First-principles data

ZrB<sub>2</sub> in P6/mmm, interstitial manganese (Mn<sub>i</sub>) diffusion | optB86b-vdW on r2SCAN geometries (remark: not checked against measurements; may not be converged with the cell's size) | solution energy at the highest saddle (against bulk Mn) 9.00 eV